{"formula": "Rb4MgMn3F12", "sg": "Im-3m", "xc": "r²SCAN", "net magnetization [μ_B/atom]": 0.25}
{"formula": "B27 FeB", "case": "+1.5% axial strain in the [010] direction", "xc": "GGA-PBE", "net magnetization [μ_B/atom]": 0.58, "observed": "unstrained FeB (FeB type, Pnma): saturation moment per atom 0.56 μB (bulk magnetic measurements)"}
{"formula": "CdMnS2", "sg": "Cm", "xc": "WC", "net magnetization [μ_B/atom]": 1.25}
{"formula": "AgCuMn2P2", "sg": "Pmm2", "xc": "GGA-PBEsol", "net magnetization [μ_B/atom]": 0.00}
{"formula": "FeCo9", "sg": "P-6m2", "case": "at a pressure of 3 GPa", "xc": "LDA", "net magnetization [μ_B/atom]": 1.60}
{"formula": "Ba2RuSnO6", "sg": "P4/mmm", "case": "(001) biaxial strain, ε = +1%", "xc": "GGA-PBE", "remark": "doubtful: the run may have ended in a false, metastable or unconverged electronic or spin state", "net magnetization [μ_B/atom]": 0.00}
{"formula": "VReS3Se", "sg": "P3m1", "case": "on the lattice of WReS3Se", "xc": "rev-vdW-DF2", "net magnetization [μ_B/atom]": 0.15}
{"formula": "CrMnV2O8", "sg": "C2/m", "xc": "LDA", "net magnetization [μ_B/atom]": 0.57}
{"formula": "AgCu2Co", "sg": "P-6m2", "case": "on the lattice of AgCu2Al", "xc": "r²SCAN", "net magnetization [μ_B/atom]": 0.49}
{"formula": "K2FeF5", "sg": "C2/m", "xc": "PBE+U", "net magnetization [μ_B/atom]": 0.00}
{"formula": "rhombohedral BiFeO3", "sg": "R3c", "case": "+1.5% biaxial strain in the (0001) plane, other dimensions held", "xc": "GGA-PBE", "net magnetization [μ_B/atom]": 0.00, "observed": "BiFeO3 (perovskite): saturation moment per atom 0.01 μB (in a saturating field, 5 K, weak ferromagnetism of canted antiferromagnet, epitaxial film, SQUID magnetometry)"}
{"formula": "Mn2Cl3Br3", "case": "free-standing 2D crystal", "xc": "GGA-PBE", "net magnetization [μ_B/atom]": 1.00}
{"formula": "rhombohedral GdOF", "xc": "r²SCAN", "net magnetization [μ_B/atom]": 2.33}
{"formula": "MnMoP2", "sg": "P-6m2", "case": "at a pressure of 3 GPa", "xc": "SCAN", "net magnetization [μ_B/atom]": 0.00}
{"formula": "FePt2Co", "sg": "P4/mmm", "xc": "revTPSS", "net magnetization [μ_B/atom]": 1.41}
{"formula": "Li4FeTe3O12", "sg": "P2", "xc": "r²SCAN", "net magnetization [μ_B/atom]": 0.20}